Computed values

Task: estimate the HSEsol result for BaAl2TeSe3 (C2, monoclinic).
Answer: magnetic moment per atom 0.00 Bohr magnetons per atom